[DFT (PBEsol)] cobalt in P63/mmc, unsupported 0.79-nm-thick nanosheet with (0001) faces, made, slab of 4 atomic layers, ordered O adlayer (9.6 atoms/nm²) on the top surface: height of O above the film's highest atom = 1.05 Å, shortest distance from adsorbed O to Co = 1.80 Å